Si-alloyed SrTiO$_{3}$ perovskite with 1 Si on the Ti sublattice per 8 formula units, stress-free, space group R-3 | r2SCAN+rVV10 (remark: not checked against measurements) | maximum atomic displacement of O relative to its ideal position 0.11 Å
anatase cell of 16 TiO$_{2}$ units with 1 Al and 1 P occupying Ti positions, lowest arrangement found, stress-free, space group P1 | r2SCAN+rVV10 (remark: not checked against measurements) | maximum atomic displacement of O relative to its ideal position 0.63 Å
Be/Ta co-substituted rutile TiO$_{2}$ (1 Be and 2 Ta per 8 f.u., each replacing one Ti), lowest arrangement found, stress-free, space group Cm | r2SCAN+rVV10 (remark: not checked against measurements; the rutile cell is partly reconstructed) | maximum atomic displacement of O relative to its ideal position 0.28 Å
perovskite CaTiO3 with 2 Ta for Ti and 1 Ca vacancy in 8 formula units, lowest arrangement found, stress-free, space group P1 | r2SCAN+rVV10 (remark: not checked against measurements) | maximum atomic displacement of O relative to its ideal position 0.52 Å
La/Ta co-substituted rutile TiO$_{2}$ (1 La and 1 Ta per 16 f.u., each replacing one Ti), lowest arrangement found, stress-free, space group P1 | r2SCAN+rVV10 (remark: not checked against measurements; the rutile cell is partly reconstructed; the rutile cell can't hold a distortion that may lower it) | maximum atomic displacement of O relative to its ideal position 0.50 Å
perovskite SrTiO3 with 4 Ba for Sr in 8 formula units, one quasi-random cell, (001) film at 0% biaxial strain, space group Cc | r2SCAN+rVV10 (remark: not checked against measurements; for one orientation of the dopants) | maximum atomic displacement of O relative to its ideal position 0.06 Å
Zr-alloyed CaTiO$_{3}$ perovskite with 5 Zr on the Ti sublattice per 8 formula units, one quasi-random cell, stress-free, space group P1 | r2SCAN+rVV10 (remark: not checked against measurements) | maximum atomic displacement of O relative to its ideal position 0.70 Å
perovskite SrTiO3 with 4 Ca for Sr in 8 formula units, one quasi-random cell, (110) film at -2% biaxial strain, space group Pm | r2SCAN+rVV10 (remark: not checked against measurements; for one orientation of the dopants) | maximum atomic displacement of O relative to its ideal position 0.38 Å
Ba-alloyed SrTiO$_{3}$ perovskite with 3 Ba on the Sr sublattice per 4 formula units, lowest arrangement found, (001) film clamped to the lattice of SrVO3, space group P4mm | r2SCAN+rVV10 (remark: not checked against measurements; functionals give different forms of the perovskite cell; for one orientation of the dopants) | maximum atomic displacement of O relative to its ideal position 0.09 Å
perovskite-phase BaTiO$_{3}$ with 2 yttrium substituted for barium and 1 barium vacancy for every 8 formula units, lowest arrangement found, stress-free, space group P4mm | r2SCAN+rVV10 (remark: not checked against measurements; functionals give different forms of the perovskite cell) | maximum atomic displacement of O relative to its ideal position 0.43 Å
perovskite SrTiO3 with 1 Zr for Ti in 4 formula units, (001) film at 0% biaxial strain, space group P1 | r2SCAN+rVV10 (remark: not checked against measurements; for one orientation of the dopants) | maximum atomic displacement of O relative to its ideal position 0.37 Å
anatase cell of 8 TiO$_{2}$ units with 2 Ga and 1 Mo occupying Ti positions, lowest arrangement found, stress-free, space group Cm | r2SCAN+rVV10 (remark: not checked against measurements) | maximum atomic displacement of O relative to its ideal position 0.07 Å
periodic (111) heterostructure of alternating SrTiO$_{3}$ and SrHfO$_{3}$ perovskite layers, 1 and 1 cation planes in turn, stress-free, space group P21/c | r2SCAN+rVV10 (remark: not checked against measurements) | maximum atomic displacement of O relative to its ideal position 0.31 Å
Ba-alloyed SrTiO$_{3}$ perovskite with 3 Ba on the Sr sublattice per 4 formula units, lowest arrangement found, (110) film at +2% biaxial strain, space group Pm | r2SCAN+rVV10 (remark: not checked against measurements; for one orientation of the dopants) | maximum atomic displacement of O relative to its ideal position 0.06 Å